Hf2Se3S (Cm, no. 8), isolated sheet, 2L; PBE+D3(BJ); IP 5.6 eV
Ti2TaHfGe4Si4 (C222, no. 21); SCAN (remark: doubtful: it includes the strain energy of another functional's geometry); energy relative to the composition-weighted average of HfTiGe2Si2 and TaTiGe2Si2 in their F222 forms -5.228 meV atom⁻¹
WMoPb2O8 (I-4, no. 82); SCAN; ΔHf -2.1 eV/atom
rutile magnesium fluoride, neutral missing fluorine atom, supercell of 24 atoms; HSE06@PBE (remark: doubtful); net spin magnetic moment per cell 1 μB; highest spin magnetic moment among all atomic sites 0.037 μB
rock-salt lead(II) selenide (Fm-3m, no. 225), (110)-oriented surface, 10.7 Å thin film; RPBE (remark: doubtful: it includes the strain energy of another functional's geometry); surface energy γ 0.3 J m⁻²
ZrHfN2 (P-6m2, no. 187); GGA-PBEsol (remark: doubtful: it includes the strain energy of another functional's geometry); ΔHf -2.0 eV/atom
HfSSe, neutral missing hafnium atom in a sheet, supercell of 36 atoms; HSE; EA 6.4 eV
Ga4PAs3 (Cm, no. 8), (010)-oriented surface, 10.1 Å thin film; GGA-PBE; IP 5.0 eV